Calculations on the neutral calcium self-interstitial in CaCuSn (space group #62) (vs. pure elements, 24 atoms/cell) with OFR2 (remark: doubtful: it includes the strain energy of another functional's geometry) yield a formation energy of 2.38 eV.
Calculations on IrNi2Rh (space group #119) with PBEsol (remark: without LO-TO splitting) yield a highest zone-center phonon frequency of 262 cm⁻¹.
With r²SCAN, we obtain for bismuth on the silicon site (next to 3 Ge, 2 Si and 5 W) in Ge3Si5W4 (space group #38) (1/15 substitution) a lattice constant a of 9.283 Å, a lattice constant b of 4.649 Å, a lattice constant c of 8.034 Å, a mean distance from the doped site to its 10 nearest neighbours of 2.769 Å and a change in volume per atom of 2.907 %.
Calculations on a neutral N interstitial in Nb3MoCo8 (space group P3m1) (36-atom cell) with HSEsol yield a density of states within about 0.4 eV of the Fermi level of 0.452 states/eV per atom, a spin polarisation near the Fermi level of 2.32 %, a net spin moment of the cell of 51.57 μB and a largest spin moment on one atom of 2.160 μB.
Calculations on hafnium on the scandium site in N2Sc2Zr (space group #166) (1/14 substitution) with MS-PBEl yield a density of states within about 0.4 eV of the Fermi level of 0.512 states/eV per atom.
With PBEsol, we obtain for yttrium on the barium site (site 2 of 2) in 9R-BaO3Ru (1/6 substitution) a substitution energy of -0.41 eV.
With r²SCAN+rVV10, we obtain for lead on the bismuth site (site 1 of 2) in BiS2 (space group #12) (1/12 substitution) (remark: doubtful: it includes the strain energy of another functional's geometry) a substitution energy of 0.25 eV.
With HSE06, we obtain for lithium on the zinc site in AuGa2Sc4Zn (space group #166) (1/4 substitution) a substitution energy of 0.32 eV.
Calculations on a (11-20)-oriented surface of NaPrS2 (space group #166) (film thickness 4.1 Å) with PBEsol yield a surface energy of 0.70 J/m².
Calculations on O8W2Zr (space group #164) with HSE06+D3(BJ) (remark: doubtful: it includes the strain energy of another functional's geometry) yield a formation energy of -2.41 eV per atom.
With LDA, we obtain for the (0001) surface of In2Te3 (space group R-3c) (13.3 Å film) (remark: doubtful: it includes the strain energy of another functional's geometry) a surface energy of 0.16 J/m².
Calculations on neutral antisite silicon on the cobalt sublattice (next to 4 Co, 4 Ir and 5 Si) in Co3IrSi2 (space group #26) (simulation box of 24 atoms) with r²SCAN yield a density of states within about 0.4 eV of the Fermi level of 0.445 states/eV per atom, a spin polarisation near the Fermi level of -20.22 %, a net spin moment of the cell of 7.216 μB and a largest spin moment on one atom of 1.590 μB.